Computed values

We ran r2SCAN meta-GGA on a (110) slab of BaAg3Sb2 (#12) (13.2 Å film) and found that its density of states within about 0.2 eV of the Fermi level is 0.174 states/eV per atom.

When a (10-10) slab of IrAl2 (#189) (18.4 Å film) is calculated with TM, the density of states within about 0.2 eV of the Fermi level is 0.340 states/eV per atom.